SiH$_4$(a) → SiH$_3$(a) + H(a) on the Rh(111) surface with a preadsorbed silicon density of 9.9 atoms/nm², periodic surface cell of 1.01 square nanometres; rev-vdW-DF2 (remark: this method missed its lab check on clean surfaces' barriers); activation barrier relative to the adsorbed reactant 0.33 eV; E$_{TS}$ − E(separately adsorbed products) 1.36 eV; transition-state energy relative to the gas-phase reactant 0.10 eV